Simulation summary

## diamond(111) with one C–H bond at each surface C atom, gain peak (mostly the C-H stretch of CH bonded to three C) in the infrared difference spectrum (after less before, reacting groups only, field normal to the surface, 20 cm-1 line width) of the step C-H* + MoO2Cl2 → C-MoO2Cl* + HCl, in-plane cell area of 0.9 nm²
r2SCAN+rVV10 results
remark: the product may have lower forms
harmonic frequency ω: 3002 cm-1

## (2×1) Si(001) with H termination everywhere else, band of the symmetric Si-Cl stretch of Cl bonded to Si (mixed with the symmetric Ge-Si stretch of Si bonded to two Cl and two Ge; one mode per cell) at the reacting site after the step SiCl2(g) → SiCl2* (at the two atoms of one dimer (bare Ge and bare Ge)), in-plane cell area of 2.4 nm²
rev-vdW-DF2 results
remark: the product may have lower forms
harmonic frequency ω: 531 cm-1

## otherwise H-terminated Ge(110), band of the symmetric C-H stretch of CH3 bonded to Si (one mode per cell) at the reacting site after the step SiH3CH3(g) → SiH2CH3* + H* (at two bonded surface atoms (bare Ge and bare Ge)), in-plane cell area of 1.4 nm²
DFT (PBEsol) results
remark: the product may have lower forms
harmonic frequency ω: 2954 cm-1

## α-cristobalite SiO2(101) with 4.9 single silanols per nm², band of the Mo-O stretch of OH bonded to Mo (mixed with the motion of the slab's own bonds; one mode per cell) at the reacting site after the step O-MoCl4* + H2O → O-MoCl3(OH)* + HCl (earlier: MoCl5 binds at O-H and loses Cl as HCl), 1.6 nm² cell
rev-vdW-DF2 results
remark: such values missed their lab check in r2SCAN+rVV10; the product may have lower forms; less sure, as it couples to atoms that were held
harmonic frequency ω: 701 cm-1

## wurtzite gallium(III) nitride, H<sub>i</sub>-Li<sub>Ga</sub> associate, charge -1, C3v symmetry, local vibrational mode: the 2nd highest of 6, a bend or wag of H across its bond to N, 2-fold degenerate
RPBE at r2SCAN's lattice results
harmonic frequency ω: 806 cm-1

## baddeleyite (zirconium dioxide), H<sub>i</sub>-Vac<sub>O</sub> associate, charge 0, at a 3-fold site of O, C1 symmetry, local vibrational mode: the 2nd highest of 2
PBEsol at r2SCAN's lattice results
remark: the H fills the vacancy
harmonic frequency ω: 1076 cm-1

## zinc-blende GaP in F-43m, Cd on Ga's site next to interstitial H, charge 0, C3v symmetry, local vibrational mode: the 2nd highest of 4, a bend or wag of H across its bond to P, 2-fold degenerate
PBEsol at r2SCAN's lattice results
harmonic frequency calculated in the 64-atom host supercell with one k-point: 455 cm-1

## gaseous InBrI⁻, singlet, anion of: bromoiodoindium
ωB97X-D3(BJ) results
harmonic vibrational wavenumber (mode 1 of 3, in increasing order): 52 cm-1
harmonic vibrational wavenumber (mode 2 of 3, in increasing order): 145 cm-1
harmonic vibrational wavenumber (mode 3 of 3, in increasing order): 178 cm-1

## alpha-aluminum oxide in R-3c, Ca<sub>Al</sub>-C<sub>Al</sub> associate, charge 0, C1 symmetry, local vibrational mode: the 2nd highest of 3
DFT (r2SCAN) results
remark: its lab check passed, but had no case like this
harmonic frequency ω: 1355 cm-1
harmonic LVM frequency (defect carbon as ¹³C instead of ¹²C): 1318 cm-1
harmonic vibrational frequency with ¹⁸O substituted for ¹⁶O at an O site 1.29 Å from the defect C atom: 1343 cm-1

## β-Si3N4(0001) with 6.0 NH2 and 6.0 NH per nm², band of the antisymmetric N-H stretch of hydrogen-bonded NH2 bonded to Si (one mode per cell) at the reacting site after the step N-H* + MoCl5 → N-MoCl4* + HCl, 1.5 nm² cell
r2SCAN+rVV10 results
remark: such values missed their lab check in r2SCAN+rVV10; the product may have lower forms
harmonic frequency ω: 3558 cm-1
harmonic band position after H → D exchange: 2620 cm-1

## 4H-silicon carbide, Si<sub>C</sub>-Cl<sub>C</sub> associate, 4H polytype, charge +3, C1 symmetry, local vibrational mode: the highest of 2, in a phonon gap
DFT (r2SCAN) results
remark: its lab check passed, but had no case like this
harmonic frequency ω: 698 cm-1
harmonic LVM frequency ω with ³⁰Si instead of ²⁸Si as the defect Si atom: 688 cm-1

## HZO (HfZrO<sub>4</sub>) in Pc, C<sub>O</sub> defect, polar orthorhombic phase, Hf and Zr in alternate (001) planes, charge -2, at a 4-fold site of O, C1 symmetry, local vibrational mode: the only one
DFT (r2SCAN) results
remark: its lab check passed, but had no case like this
harmonic frequency ω: 848 cm-1
harmonic LVM frequency (defect carbon as ¹³C instead of ¹²C): 822 cm-1

## IGZO (InGaZnO<sub>4</sub>) in P2/m, Si<sub>Ga</sub>-N<sub>O</sub> associate, Ga and Zn ordered in rows, charge 0, C1 symmetry, local vibrational mode: the 3rd highest of 4, mainly a stretch of O-Si
HSE06 at r2SCAN's lattice results
remark: its lab check passed, but had no case like this
harmonic frequency ω: 799 cm-1

## β-Ga2O3 in C2/m, Mg on Ga's site next to interstitial H, charge 0, at a 6-fold site of Ga, C1 symmetry, local vibrational mode: the 2nd highest of 2, a bend or wag of H across its bond to O
HSE06 at r2SCAN's lattice results
harmonic frequency ω: 1143 cm-1

## wurtzite zinc(II) oxide in P6<sub>3</sub>mc, Si<sub>Zn</sub> defect, charge +2, C3v symmetry, local vibrational mode: the 2nd highest of 3, mainly a stretch of O-Si
RPBE at r2SCAN's lattice results
remark: its lab check passed, but had no case like this
harmonic frequency ω: 817 cm-1

## hydroxylated hexagonal La2O3(0001), with 10.0 OH per nm², band of the O-H stretch of OH bonded to three La (8 modes per cell), 1.2 nm² cell
DFT (PBEsol) results
remark: such values missed their lab check in r2SCAN+rVV10; one of several forms of this termination
ω<sub>harm</sub> (intensity-weighted mean): 3520 cm-1

## AlN(10-10) with all Al on-top sites singly occupied by NH<sub>2</sub> and all N on-top sites by H, band of the N-H stretch of hydrogen-bonded NH2 bonded to Al (one mode per cell) at the reacting site after the step N-H* + HfCl4 → N-HfCl3* + HCl, in-plane cell area of 0.9 nm²
r2SCAN+rVV10 results
remark: noisy force constants; the product may have lower forms
harmonic frequency ω: 3356 cm-1
harmonic band position after H → D exchange: 2438 cm-1

## zinc-blende SiGe in F-43m, B on Si's site next to a vacancy of Si, an ordered alloy, charge -1, Cs symmetry, local vibrational mode: the 2nd highest of 3
PBEsol at r2SCAN's lattice results
remark: another spin is lower in r2SCAN
harmonic frequency calculated in the 64-atom host supercell with one k-point: 537 cm-1

## gaseous HfCl2⁻, doublet, anion of: hafnium dichloride
ωB97X-D3(BJ) results
harmonic vibrational wavenumber (mode 1 of 4, in increasing order): 45 cm-1
harmonic vibrational wavenumber (mode 2 of 4, in increasing order): 46 cm-1
harmonic vibrational wavenumber (mode 3 of 4, in increasing order): 307 cm-1
harmonic vibrational wavenumber (mode 4 of 4, in increasing order): 321 cm-1

## gaseous PtOF2⁺, doublet, cation of: difluorooxoplatinum
ωB97X-D3(BJ) results
harmonic vibrational wavenumber (mode 1 of 6, in increasing order): 153 cm-1
harmonic vibrational wavenumber (mode 2 of 6, in increasing order): 196 cm-1
harmonic vibrational wavenumber (mode 3 of 6, in increasing order): 203 cm-1
harmonic vibrational wavenumber (mode 4 of 6, in increasing order): 745 cm-1
harmonic vibrational wavenumber (mode 5 of 6, in increasing order): 754 cm-1
harmonic vibrational wavenumber (mode 6 of 6, in increasing order): 1004 cm-1

## gaseous RuCl(OH)⁺, quartet, cation of: chloro(hydroxo)ruthenium
ωB97X-D3(BJ) results
harmonic vibrational wavenumber (mode 1 of 6, in increasing order): 117 cm-1
harmonic vibrational wavenumber (mode 2 of 6, in increasing order): 163 cm-1
harmonic vibrational wavenumber (mode 3 of 6, in increasing order): 478 cm-1
harmonic vibrational wavenumber (mode 4 of 6, in increasing order): 788 cm-1
harmonic vibrational wavenumber (mode 5 of 6, in increasing order): 811 cm-1
harmonic vibrational wavenumber (mode 6 of 6, in increasing order): 3730 cm-1

## HfO2 in Pca21, C on O's site next to interstitial H, charge -1, at a 4-fold site of O, C1 symmetry, local vibrational mode: the highest of 3, mainly a stretch of C-H
HSE06 at r2SCAN's lattice results
harmonic frequency ω: 2999 cm-1

## a-Si<sub>2</sub>N<sub>2</sub>O with NH<sub>2</sub>, OH and NH surface densities of 1.7, 3.4 and 3.4 nm⁻², band of the symmetric N-H stretch of NH2 bonded to Si (2 modes per cell), in-plane cell area of 1.2 nm²
r2SCAN+rVV10 results
remark: such values missed their lab check in r2SCAN+rVV10; one small patch, and a learned potential made the glass
ω<sub>harm</sub> (intensity-weighted mean): 3511 cm-1
0→1 transition wavenumber (Morse oscillator estimate): 3354 cm-1
harmonic band position after H → D exchange: 2540 cm-1

## zinc-blende GaAs in F-43m, Sn on Ga's site next to interstitial H, charge 0, C3v symmetry, local vibrational mode: the highest of 2, mainly a stretch of Sn-H
RPBE at r2SCAN's lattice results
harmonic frequency calculated in the 64-atom host supercell with one k-point: 1390 cm-1

## gaseous TaOCl, name: chlorooxotantalum
ωB97X-D3(BJ) results
remark: a ground state's spin is unsure; lacks the spin-orbit correction
harmonic vibrational wavenumber (mode 1 of 3, in increasing order): 168 cm-1
harmonic vibrational wavenumber (mode 2 of 3, in increasing order): 404 cm-1
harmonic vibrational wavenumber (mode 3 of 3, in increasing order): 1048 cm-1

## hydroxylated MgO(111), with 13.1 bridging OH per nm², loss peak (mostly the O-H stretch of OH bonded to three Mg) in the infrared difference spectrum (after less before, reacting groups only, field normal to the surface, 20 cm-1 line width) of the step O-H* + HfCl4 → O-HfCl3* + HCl, in-plane cell area of 0.9 nm²
r2SCAN+rVV10 results
remark: such values missed their lab check in r2SCAN+rVV10; the product may have lower forms
harmonic frequency ω: 3903 cm-1

## gaseous RuH2Cl⁻, triplet, anion of: chlorodihydridoruthenium
ωB97X-D3(BJ) results
harmonic vibrational wavenumber (mode 1 of 6, in increasing order): 158 cm-1
harmonic vibrational wavenumber (mode 2 of 6, in increasing order): 272 cm-1
harmonic vibrational wavenumber (mode 3 of 6, in increasing order): 280 cm-1
harmonic vibrational wavenumber (mode 4 of 6, in increasing order): 707 cm-1
harmonic vibrational wavenumber (mode 5 of 6, in increasing order): 1894 cm-1
harmonic vibrational wavenumber (mode 6 of 6, in increasing order): 2015 cm-1

## rutile stannic oxide, H<sub>i</sub>-Vac<sub>Sn</sub> associate, charge -3, C1 but nearly Cs symmetry, local vibrational mode: the 2nd highest of 3 found about its light atoms, a bend or wag of H across its bond to O
PBEsol at r2SCAN's lattice results
remark: further local modes may be missing
harmonic frequency ω: 1048 cm-1